Calculated properties

Task: estimate the r2SCAN result for Fe$_5$Ga$_2$Si (space group C2/m, #12).
Answer: atomic volume 12.3 Å³/atom